{"formula": "hexagonal SnAu2", "sg": "#194", "xc": "PBE", "electronic density of states near the Fermi level (within about 0.2 eV) [states/eV per atom]": 0.323}
{"formula": "tetragonal Ni2PtSi6", "sg": "#139", "case": "external pressure of 4.5 GPa", "xc": "PBEsol", "electronic density of states near the Fermi level (within about 0.2 eV) [states/eV per atom]": 0.282}
{"formula": "RhO2", "case": "sheet, +2% biaxial strain in its plane", "xc": "PBE", "electronic density of states near the Fermi level (within about 0.2 eV) [states/eV per atom]": 1.023, "energy relative to the unstrained structure [meV per atom]": 11.67, "avg. in-plane σ_2D (tension > 0) [N/m]": 3.289}
{"formula": "trigonal Ni3Si5Bi", "sg": "#156", "xc": "LDA", "electronic density of states near the Fermi level (within about 0.2 eV) [states/eV per atom]": 0.258}
{"formula": "cubic SnYb3O", "sg": "#221", "xc": "r2SCAN+rVV10", "electronic density of states near the Fermi level (within about 0.2 eV) [states/eV per atom]": 0.603, "isotropic shear modulus μ (Hill approximation) [GPa]": 55.57, "E_VRH [GPa]": 133.1, "C11 [GPa]": 146.9, "C12 [GPa]": 36.41, "C44 [GPa]": 55.78}
{"formula": "hexagonal ReWS4", "sg": "#187", "case": "external pressure of 6 GPa", "xc": "r2SCAN", "electronic density of states near the Fermi level (within about 0.2 eV) [states/eV per atom]": 0.540}
{"formula": "orthorhombic ordered Hf0.5Ti0.5Si2", "sg": "#38", "case": "uniaxial [100] strain of +2.4%", "xc": "PBEsol", "electronic density of states near the Fermi level (within about 0.2 eV) [states/eV per atom]": 0.243, "energy relative to the unstrained structure [meV per atom]": 6.535, "uniaxial stress σ (positive in tension) [GPa]": 5.983}
{"formula": "orthorhombic Ta2LiKS6", "sg": "#65", "xc": "PBEsol", "electronic density of states near the Fermi level (within about 0.2 eV) [states/eV per atom]": 0.215}
{"formula": "Heusler InAg2Li", "case": "uniaxial [111] strain of -1%", "xc": "LDA", "electronic density of states near the Fermi level (within about 0.2 eV) [states/eV per atom]": 0.279, "average v_F [10⁵ m/s]": 12.38}
{"formula": "orthorhombic BiGaNi2", "sg": "#26", "xc": "LDA", "electronic density of states near the Fermi level (within about 0.2 eV) [states/eV per atom]": 0.342}
{"formula": "trigonal RuHfN2", "sg": "#164", "xc": "r2SCAN", "electronic density of states near the Fermi level (within about 0.2 eV) [states/eV per atom]": 0.414}
{"formula": "trigonal SnTiS3Se", "sg": "#156", "xc": "LDA", "electronic density of states near the Fermi level (within about 0.2 eV) [states/eV per atom]": 0.639, "largest atomic spin magnetic moment [Bohr magnetons]": 0.000}
{"formula": "monoclinic AlCuNi", "sg": "#8", "xc": "PBEsol", "electronic density of states near the Fermi level (within about 0.2 eV) [states/eV per atom]": 0.502}
{"formula": "PbSnBi2", "sg": "R3m", "case": "at 4 GPa", "xc": "r2SCAN", "electronic density of states near the Fermi level (within about 0.2 eV) [states/eV per atom]": 0.468, "average v_F [10⁵ m/s]": 10.75}
{"formula": "rhombohedral GaInNSb", "sg": "#160", "xc": "r2SCAN+D3(BJ)", "electronic density of states near the Fermi level (within about 0.2 eV) [states/eV per atom]": 0.186}
{"formula": "trigonal GaInPSb", "sg": "#156", "case": "+1.6% (0001) biaxial strain", "xc": "PBE", "electronic density of states near the Fermi level (within about 0.2 eV) [states/eV per atom]": 0.157, "average v_F [10⁵ m/s]": 3.342, "energy relative to the unstrained structure [meV per atom]": 4.023, "⟨σ_∥⟩ (tension positive) [GPa]": 1.429}
{"formula": "WTiSe2Te2", "sg": "P-6m2", "case": "+1.5% biaxial strain in the (0001) plane, other dimensions held", "xc": "rev-vdW-DF2", "remark": "doubtful: the average over energy may be far from the value at the Fermi level itself, and can even change the other way", "electronic density of states near the Fermi level (within about 0.2 eV) [states/eV per atom]": 0.525}
{"formula": "TiWCB", "sg": "R3m", "xc": "RPBE", "electronic density of states near the Fermi level (within about 0.2 eV) [states/eV per atom]": 0.386, "average v_F [10⁵ m/s]": 4.411}
{"formula": "tetragonal TaHfCN", "sg": "#123", "xc": "WC", "electronic density of states near the Fermi level (within about 0.2 eV) [states/eV per atom]": 0.309, "average v_F [10⁵ m/s]": 9.214}
{"formula": "MnFeAl2", "sg": "P4/mmm", "xc": "PBEsol", "electronic density of states near the Fermi level (within about 0.2 eV) [states/eV per atom]": 0.797, "average v_F [10⁵ m/s]": 2.659, "spin polarisation near the Fermi level [%]": -61.21, "largest atomic spin magnetic moment [Bohr magnetons]": 2.115}
{"formula": "trigonal TaHfSe4", "sg": "#164", "xc": "rev-vdW-DF2", "electronic density of states near the Fermi level (within about 0.2 eV) [states/eV per atom]": 0.399}
{"formula": "body-centered cubic sodium", "xc": "LDA", "electronic density of states near the Fermi level (within about 0.2 eV) [states/eV per atom]": 0.460, "average v_F [10⁵ m/s]": 10.64}
{"formula": "cubic Al2CuCo", "sg": "#225", "xc": "LDA (VWN)", "electronic density of states near the Fermi level (within about 0.2 eV) [states/eV per atom]": 0.526, "average v_F [10⁵ m/s]": 5.512}
{"formula": "orthorhombic ordered CoGe0.5Si0.5", "sg": "#31", "xc": "r2SCAN", "electronic density of states near the Fermi level (within about 0.2 eV) [states/eV per atom]": 0.264, "spin polarisation near the Fermi level [%]": -2.71, "largest atomic spin magnetic moment [Bohr magnetons]": 0.574}